Simulation summary

Mo₄Nb in #139
functional: r2SCAN meta-GGA
theoretical band gap: 0.00 eV

NaZr2(AsO4)3 in R-3c
functional: r2SCAN meta-GGA
theoretical band gap: 4.73 eV